PBE predicts that Zr₃CN (R3c) has a heat of formation of -1.1 eV per atom.